| formula | space group | system | theory | energy relative to the unstrained structure [meV/atom] | direction-averaged in-plane stress σ_ip (positive for tension) [GPa] |
|---|---|---|---|---|---|
| rhombohedral In5Ga2PAs6 | R3m | under biaxial strain of -1.5% in the (0001) plane | GGA-PBEsol | 4.811 | -1.946 |
| SnGe | R3m | +2% biaxial strain in the (0001) plane | GFN1-xTB (tight binding) | 6.213 | 1.551 |